With HSE06+D3, we obtain for ScAl$_{3}$S$_{4}$F$_{4}$ [P3m1, No. 156] a mean electron mass of 0.84 m_e. With DFT-r2SCAN, we obtain for HfZrTi$_{2}$O$_{8}$ [Cm, No. 8] (ε$_{biax}$ = -2.4% in the (001) plane, all other strains zero) a mean electron mass of 0.93 m_e. When SiO2 (amorphous) is measured, the electron mass is 0.5 m_e (film, tunnelling effective mass, thermally grown thin oxide, Fowler-Nordheim tunnelling). Calculations on SiO$_{2}$ (silicon(IV) oxide) [P2$_{1}$2$_{1}$2$_{1}$, No. 19] (+1% biaxial strain parallel to (001)) with DFT-PBEsol yield a mean electron mass of 0.55 m_e. Calculations on C$_{4}$H$_{6}$AuF$_{6}$N$_{2}$P [Pa-3, No. 205] (ε_[110] = +1%, uniaxial) with r2SCAN+D3(BJ) (remark: doubtful) yield a mean electron mass of 1.98 m_e. With HSE06+D3, we obtain for rhombohedral elemental sulfur [R-3, No. 148] a mean electron mass of 1.30 m_e. With DFT-PBEsol, we obtain for Ba3RhC3N3 [P63/m] (-0.8% uniaxial strain along [11-20]) a mean electron mass of 0.74 m_e. With LDA+U, we obtain for KBiSn$_{2}$O$_{6}$ [R3, No. 146] a mean electron mass of 0.86 m_e. Calculations on AgSnGaF$_{6}$ [P3, No. 143] with DFT (LDA) yield a mean electron mass of 0.72 m_e. Calculations on cyclohexaselenium (elemental selenium) with vdW-DF3-opt2 yield a mean electron mass of 0.27 m_e. With r2SCAN+rVV10, we obtain for C$_{3}$H$_{5}$N$_{3}$O$_{8}$ [Cmc2$_{1}$, No. 36] (-0.5% biaxial strain parallel to (001)) (remark: doubtful) a mean electron mass of 6.42 m_e. Calculations on monoclinic cadmium metasilicate (ε_[010] = -2%, uniaxial) with PBEsol+D3 yield a mean electron mass of 0.37 m_e. With DFT-r2SCAN, we obtain for RbAlP [C2/m, No. 12] (ε_[010] = -1.6%, uniaxial) a mean electron mass of 0.49 m_e. Calculations on Cs$_{2}$RbKCd$_{4}$P$_{4}$ [C2/m, No. 12] (-2% biaxial strain parallel to (010)) with DFT-PBEsol yield a mean electron mass of 0.05 m_e. Calculations on Li5PO [P4/mmm] with DFT-HSE06 yield a mean electron mass of 0.47 m_e. Calculations on TiSn$_{3}$O$_{8}$ [Immm, No. 71] (+2% biaxial strain parallel to (001)) with DFT-HSE06 yield a mean electron mass of 0.38 m_e. With mTASK, we obtain for K$_{4}$Na$_{2}$AsBi [P-6m2, No. 187] a mean electron mass of 0.30 m_e.